First-principles data

a-Hf₂Si₂O₅N₂, reaction Si-O + HBr → Si-Br + H-O of one molecule with one Si-O bond, a single 1.61 Å bond, picked for its low TS energy, between the attacked Si (bound to 3 O, 1 N) and the leaving O (bound to 2 Si, bond angle 176°)
functional: r2SCAN+rVV10
remark: a learned potential made the glass; other bonds change too
ZPE(pre-reaction complex) − ZPE(free molecule) − ZPE(empty glass): 0.06 eV

hydrogenated amorphous silicon carbide (SiC:H) with 42% H (modelled as Si40C44H60), reaction Si-CH3 + H2S → Si-SH + CH4 of one molecule with one Si-CH3 bond, at one 1.87 Å bond picked for a low transition state, with the attacked Si bonded to 1 H and 3 C, and the leaving C to 3 H and 1 Si at angles of 107°, 112° and 114° to the bond
functional: r2SCAN+rVV10
remark: the glass is a bond-switching model
ZPE(pre-reaction complex) − ZPE(free molecule) − ZPE(empty glass): 0.09 eV
zero-point energy (ZPE) contribution to the transition state energy, referenced to the isolated molecule and the empty glass: 0.05 eV
zero-point energy correction to the energy of reaction (from the gas-phase molecule and the empty glass, with the by-product released as free gas): 0.07 eV

low-density a-SiO₂, reaction Si-O + HCl → Si-Cl + H-O of one molecule with one Si-O bond, local geometry of one site selected for a low transition state: Si–O 1.62 Å, Si–O–Si 123°, 4 O nearest neighbours at the attacked Si, 2 Si at the leaving O
functional: r2SCAN+rVV10
remark: the glass is a bond-switching model
ZPE(pre-reaction complex) − ZPE(free molecule) − ZPE(empty glass): 0.04 eV

amorphous silicon oxycarbide with 9% C and no H (modelled as Si42C10O64), reaction Si-O + HBr → Si-Br + H-O of one molecule with one Si-O bond, at one 1.67 Å bond picked as typical, with the attacked Si bonded to 3 O and 1 C, and the leaving O to 2 Si at an angle of 131° to the bond
functional: r2SCAN+rVV10
remark: the glass is a bond-switching model
ZPE(pre-reaction complex) − ZPE(free molecule) − ZPE(empty glass): 0.05 eV
zero-point energy (ZPE) contribution to the transition state energy, referenced to the isolated molecule and the empty glass: 0.12 eV
zero-point energy correction to the reaction energy (relative to the free gas and the empty glass): 0.16 eV

a-GeSe₂, reaction Ge-Se + HCl → Ge-Cl + H-Se of one molecule with one Ge-Se bond, for one representative 2.35 Å Ge–Se bond, attacked Ge coordinated by 4 Se, leaving Se by 2 Ge, Ge–Se–Ge angle 107°
functional: r2SCAN+rVV10
remark: a learned potential made the glass
ZPE(pre-reaction complex) − ZPE(free molecule) − ZPE(empty glass): 0.04 eV
zero-point energy correction to the reaction energy (relative to the free gas and the empty glass): 0.03 eV